Computed values

Compound & Symmetry & Case & Theory & Remark & Result \\
\hline
Sn₂CuAu & #156 & +1% [0001] uniaxial strain & DFT (r2SCAN) & - & density of states within about 0.4 eV of the Fermi level 0.317 states/eV per atom; uniaxial stress, positive in tension 1.408 GPa \\
TaW2Mo2C5 & P3m1 & at 3 GPa & DFT-PBE & - & lattice constant a 2.932 Å; lattice constant c 14.21 Å; density 12.56 g/cm³; mean distance to the nearest neighbour 2.195 Å; shortest distance from C to its first shell of neighbours 2.172 Å; longest distance from C to its first shell of neighbours 2.265 Å \\
NiAs-type molybdenum mononitride & - & -0.75% biaxial strain parallel to (112̄0) & CHGNet 0.3.0 (machine-learned potential) & - & energy relative to the unstrained cell 1.657 meV/atom; mean in-plane stress, positive in tension -3.015 GPa \\
MoSeTe & - & nanosheet, under an in-plane biaxial strain of +2.4% & DFT (LDA) & - & mean electron mass 0.48 m_e \\
SnSi₅Ge₆ & #8 & - & DFT-PBEsol & doubtful: the gap is so narrow that the bands may be inverted & mean electron mass 0.28 m_e \\
manganese chloride & - & nanosheet & DFT (r2SCAN) & - & lowest optical phonon at the zone centre (negative if imaginary) 137.4 cm⁻¹ \\
Co₂Ti₂GeSi & #174 & - & PET-OMat-S (machine-learned potential) & - & elastic constant C44 106.4 GPa; Poisson's ratio (Hill average) 0.288; longitudinal speed of sound in a polycrystal 6.595 km/s; transverse speed of sound in a polycrystal 3.598 km/s; elastic Debye temperature 503.4 K \\
MgV2O6 & Fm-3m & - & DFT (r2SCAN) & - & calculated band gap 0.2 eV \\
Na₆SiWO₈ & #3 & -0.5% biaxial strain parallel to (100) & r2SCAN0 & - & calculated band gap 5.6 eV \\
PdTh & #62 & ε_biax = +1.5% in the (001) plane, all other strains zero & SevenNet-0 (machine-learned potential) & - & energy relative to the unstrained cell 6.089 meV/atom; mean in-plane stress, positive in tension 2.536 GPa \\
Ta₄W₃ & #160 & - & DFT-PBEsol & - & density of states within about 0.2 eV of the Fermi level 0.890 states/eV per atom \\
Zn₂MgO₃ & #164 & under an applied pressure of 9 GPa & DFT-PBE & - & lattice constant a 2.999 Å; lattice constant c 7.323 Å; density 5.911 g/cm³; mean distance to the nearest neighbour 2.109 Å; shortest distance from Mg to its first shell of neighbours 2.088 Å; longest distance from Mg to its first shell of neighbours 2.088 Å \\
PbSiGe₂ & #156 & +1.5% biaxial strain parallel to (0001) & DFT (r2SCAN) & doubtful & mean Fermi velocity 3.606 10⁵ m/s \\
Al₂W₃Ti₃C₄ & #164 & - & DFT-PBE & - & density of states within about 0.4 eV of the Fermi level 0.356 states/eV per atom \\
Pb₃SO₆ & #63 & - & DFT (LDA) & - & calculated band gap 2.6 eV \\
platinum ditelluride & - & nanosheet & revPBE & - & lowest optical phonon at the zone centre (negative if imaginary) 123.4 cm⁻¹ \\